DFT results

* B19 MgCd, (110) surface, film 6.9 angstroms in thickness: r²SCAN (remark: doubtful: it includes the strain energy of another functional's geometry) surface energy per unit area 0.80 J/m²
* CdZnS2 (P3m1), (11-20) surface, film 3.9 angstroms in thickness: PET-OMat-S (machine-learned potential) surface energy per unit area 0.25 J/m²
* orthorhombic tridymite (SiO2) (C222_1), (110) surface, film 13.1 angstroms in thickness: HSE06@PBE electron affinity 4.19 eV; vs lab value: SiO2 (phase not stated): electron affinity 0.9 eV
* Ta2Nb3WC6 (C2/m), (100) surface, 4.7 Å film: GGA-PBE mean density of states in a window of roughly ±0.2 eV centred on E_F 0.599 states/eV per atom
* NiRuSi4 (P4/mmm): PET-OMat-S (machine-learned potential) (remark: doubtful: the cell and its end members may not have kept one structure) mixing energy relative to NiSi2 and RuSi2 in the Fm-3m structure -32.01 meV/atom
* SnGe2SiO8 (Imm2): PW91 electron effective mass m* 0.25 m0
* β-LiAg (Pm-3m), (110) surface, film 11.1 angstroms in thickness: r²SCAN calculated E_gap 0.00 eV
* wurtzite MgTe, (10-10) surface, film 7.9 angstroms in thickness: LDA valence band maximum below the vacuum level 6.03 eV
* Ge3H, atomically thin sheet, F substituted for the outermost H atoms: HSE electron affinity 6.73 eV
* Nb4Se5S3, sheet: rSCAN vacuum work function 5.87 eV
* CuPt-ordered GaAlAs2 (R3m), (11-20) surface, film 10.1 angstroms in thickness: LDA electron affinity 4.51 eV
* GaB2N2As (Cm), (010) surface, film 7.5 angstroms in thickness: LDA valence band maximum below the vacuum level 5.33 eV
* cubic perovskite SrTiO3: HSE calculated largest gap near E_F 3.239 eV, calculated occupied-unoccupied gap 3.239 eV; vs lab value: band gap 3.25 eV (perovskite, indirect)
* B2 TaW: GGA-PBEsol (remark: doubtful: it includes the strain energy of another functional's geometry) ΔE_mix vs. Im-3m Ta and Im-3m W -98.65 meV/atom
* GeSiN2O (Cm), (010) surface, film 6.0 angstroms in thickness: RPBE electron affinity 4.48 eV
* CaPbZrHfO6 (R3m): MACE-MPA-0 (machine-learned potential) heat of formation -3.01 eV atom⁻¹
* Y2AlGaO6 (R-3): revPBE orientationally averaged effective hole mass (harmonic average) 1.041 m0
* TaSTe (R3m): PBE+D3(BJ) a 3.469 Å, c-axis length 19.20 Å, D_calc 8.483 g/cc, mean nearest-neighbour distance 2.576 Å, average interlayer spacing 6.398 Å
* β-Sn (I4_1/amd), (110) surface, film 6.2 angstroms in thickness: GGA-PBEsol mean nearest-neighbour distance 2.973 Å, film thickness measured between the outermost atomic centers 3.987 Å, separation of the closest pair of atoms 2.973 Å
* Sn3SiGe4 (Cm), neutral Sn vacancy (site 3 of 3), 32-atom cell, from the pure elements: r²SCAN energy of formation 1.74 eV
* K3Ta2NbO9 (P4/mmm): revPBE calculated largest gap near E_F 1.567 eV, calculated occupied-unoccupied gap 1.567 eV
* Ga3Te2Se (Cm): PET-OMat-S+D3(BJ) (machine-learned potential) mean atomic volume 28.2 A^3/atom
* RhAsI (P3m1), atomically thin sheet, thickness of 2 layers: LDA mean density of states in a window of roughly ±0.2 eV centred on E_F 0.594 states/eV per atom
* Ga13C2, (0001) film, about 12 Å thick, with In for the outermost Ga: GGA-PBEsol calculated E_gap 0.00 eV